Calculated properties

Task: estimate the DD-PBE0 on r2SCAN geometries result for an excess La atom dissolved in fluorosilicate glass (SiOF) at 7% F (Fermi level in the centre of the gap) (remark: not checked against measurements; the glass is a bond-switching model).
Answer: equilibrium charge state 1 e

Task: estimate the r2SCAN meta-GGA result for an O atom (bonded to 1 In, 1 Ga and 2 Zn; 2.66 Å from the defect) at an O vacancy holding one H (charge +1; as H on metal; the missing O was bonded to 2 Ga and 1 Zn; nearest metals Ga at 1.7 Å, Zn at 1.8 Å, Ga at 2.8 Å, Zn at 3.4 Å and Ga at 3.7 Å) in a-InGaZnO4 (low density, 5.24 g/cc) (remark: not checked against measurements; a learned potential made the glass; the structure isn't a minimum in HSE06; includes a lasting rearrangement of the glass; without the cell's charged background, about 0.2 eV higher per unit of positive charge; with the core hole its sign may differ).
Answer: initial-state O 1s binding energy relative to the average for oxygen in the defect-free film 0.10 eV and ΔEB(O 1s, initial state) with respect to the same site in the defect-free cell 0.12 eV